First-principles data

BRu(110) surface (space group I4$_{1}$md), 4.0 Å film by r2SCAN (remark: doubtful: the gap is so narrow that the bands may be crossed or inverted) => computed smallest direct gap 0.059 eV
α-Bi$_{2}$O$_{5}$Se, neutral Xe interstitial, 32-atom cell by HSE06@PBE => computed widest gap near the Fermi level 3.815 eV, computed gap between filled and empty levels 3.815 eV
S$_{2}$SeTeZn$_{4}$ (space group Pmm2), neutral Se-site vacancy, 32-atom cell, from the pure elements by LDA (remark: doubtful: it includes the strain energy of another functional's geometry) => formation energy 3.72 eV
Y3IrCu2Al3 (space group P-62m) by OFR2 => volume 18.9 Å³ per atom
MgLaRu (space group P31m), neutral La vacancy, 27-atom cell by HISS => density of states within about 0.4 eV of the Fermi level 0.377 states/eV per atom
Ge$_{2}$K$_{2}$O$_{7}$PbSr (space group P3) by PBEsol => mean electronic relative permittivity 3.331, long-wavelength refractive index (mean over directions) 1.825, birefringence (extraordinary less ordinary index) -0.140
As$_{2}$InK$_{2}$Li(010) surface (space group Cmce), 7.8 Å film by HSEsol => computed band gap 1.01 eV
ZnGePAs (space group Cc), (010) surface, 15.7 Å film by OFR2 => computed smallest direct gap 1.135 eV
Au$_{2}$MgSrZn$_{2}$(11$\bar{2}$0) surface (space group P$\bar{3}$m1), 9.0 Å film by PBEsol => density of states within about 0.2 eV of the Fermi level 0.454 states/eV per atom
MnO$_{6}$Sb$_{2}$(11$\bar{2}$0) surface (space group P$\bar{3}$1m), 10.4 Å film by HSE12s => magnetic moment 0.56 μB per atom
Sc$_{4}$SiTe$_{3}$ (space group I4/mmm) by BEEF-vdW => density of states within about 0.4 eV of the Fermi level 0.490 states/eV per atom
CrFe$_{3}$Nb$_{2}$ (space group R$\bar{3}$m) by HSE06 => density of states within about 0.4 eV of the Fermi level 0.843 states/eV per atom
Si4CGe3 (space group P3m1), (11-20) surface, 5.5 Å film by r2SCAN => surface energy 0.77 J/m²
La$_{2}$Ni$_{4}$PtSb$_{3}$ (space group C222), Sb-site Cd (5-fold site), 1 in 9 by r2SCAN => substitution energy 1.87 eV
CdPb$_{3}$SSe$_{3}$, freestanding sheet by PBEsol (remark: doubtful) => electron affinity 3.57 eV
MnMoNb$_{2}$V$_{4}$ (space group Cmmm) by r2SCAN => computed band gap 0.00 eV